GFN1-xTB (tight binding) gives monoclinic B4N3P (Cm) (+0.75% biaxial strain in the (001) plane) a conduction-band effective mass of 2.15 m₀.